Computed values

Calculations on stannite Cu$_2$CdSiTe$_4$ (I-42m) (-3% strain along [100], no Poisson relaxation) with HSE06 hybrid DFT yield a calculated direct gap E$_g$,dir of 1.369 eV, a total energy per atom referenced to zero strain of 5.870 meV/atom and a σ$_{uniaxial}$ (tensile > 0) of -2.249 GPa.

Calculations on AlInN2 (P-4m2) (+2% uniaxial strain along [100]) with optB88-vdW yield a calculated direct gap E$_g$,dir of 0.973 eV. Measurements on Al0.5In0.5N (alloy, wurtzite, P63mc) find an optical gap of 2.56 eV (film, sputtered on sapphire, degenerate n-type 10^20-10^21 cm-3, Burstein-Moss shifted).

With MS1, we obtain for Cs$_4$AuCuAs$_2$ (C2/m) a calculated direct gap E$_g$,dir of 1.331 eV.

Calculations on Ca$_4$AsSeSCl (I-4m2) ([100] axis strained uniaxially by +0.5%) with B3LYP yield a calculated direct gap E$_g$,dir of 2.669 eV.